rev-vdW-DF2//r2SCAN+rVV10 predicts that the removal of one surface atom as RhH(g) on H-covered Rh(111) at a coverage of 24.1 H atoms/nm², starting from the clean surface (simulation cell with a 0.75 nm² cross-section parallel to the surface) (remark: not checked against measurements; a rebuilt layer, which a real surface needn't reach; an upper bound; r2SCAN+rVV10's magnetism here may be an artefact) has a lowest-energy removal cost among the sites examined, any ligands taken off the surface of 5.32 eV.
rev-vdW-DF2//r2SCAN+rVV10 predicts that the removal of one surface atom as NH3(g) on HF-dosed β-Si$_{3}$N$_{4}$(10-10) with 4.5 nm⁻² NH$_{2}$ and 4.5 nm⁻² NH, at HF coverage 0.8 nm⁻² (simulation cell with a 1.32 nm² cross-section parallel to the surface) (remark: not checked against measurements; an upper bound) has a lowest-energy removal cost among the sites examined, any ligands taken off the surface of 0.43 eV.
rev-vdW-DF2//r2SCAN+rVV10 predicts that the removal of one surface atom as SiH(g) on 4H-SiC(000-1) with one H per top C atom, after an uptake of 2.0 H nm⁻² (simulation cell with a 0.98 nm² cross-section parallel to the surface) (remark: not checked against measurements; a rebuilt layer, which a real surface needn't reach; an upper bound; on the hexagonally stacked one of this polytype's two terraces) has a lowest-energy removal cost among the sites examined, any ligands taken off the surface of 9.13 eV.
r2SCAN+rVV10 gives the removal of one surface atom as GaH(g) on initially unpassivated GaAs(110) with hydrogen adsorbed to an areal density of 4.4 atoms/nm² (simulation cell with a 1.35 nm² cross-section parallel to the surface) (remark: not checked against measurements; an upper bound) a lowest-energy removal cost among the sites examined, any ligands taken off the surface of 4.44 eV.
r2SCAN+rVV10 predicts that the removal of one surface atom as SiBr2(g) on Br-covered buckled-dimer Si$_{0.5}$Ge$_{0.5}$(100)-p(2×2) (8.2 Br per nm², starting from the bare surface) (simulation cell with a 1.23 nm² cross-section parallel to the surface) (remark: not checked against measurements; a rebuilt layer, which a real surface needn't reach; an upper bound; one random arrangement of the alloy) has a lowest-energy removal cost among the sites examined, any ligands taken off the surface of 3.03 eV.
HSE06//r2SCAN+rVV10 gives the removal of one surface atom as SiCl4(g) on initially clean, siloxane-terminated α-quartz SiO$_{2}$(0001) with 7.0 O/nm² replaced by Cl (2 Cl per O) (simulation cell with a 1.44 nm² cross-section parallel to the surface) (remark: not checked against measurements; a rebuilt layer, which a real surface needn't reach; an upper bound) a lowest-energy removal cost among the sites examined, any ligands taken off the surface of -0.67 eV.
RPBE//r2SCAN+rVV10 predicts that the removal of one surface atom as SiCl4(g) on silicon (111) surface, fully hydrogen-terminated with one H per top Si atom, after adsorbing 3.5 HCl per nm² (simulation cell with a 1.15 nm² cross-section parallel to the surface) (remark: not checked against measurements; a rebuilt layer, which a real surface needn't reach; an upper bound) has a lowest-energy removal cost among the sites examined, any ligands taken off the surface of 3.78 eV.
RPBE//r2SCAN+rVV10 predicts that the removal of one surface atom as GaCl3(g) on initially unpassivated GaN(10-10) with chlorine adsorbed to an areal density of 8.1 atoms/nm² (simulation cell with a 0.99 nm² cross-section parallel to the surface) (remark: not checked against measurements; a rebuilt layer, which a real surface needn't reach; an upper bound) has a lowest-energy removal cost among the sites examined, any ligands taken off the surface of 1.19 eV.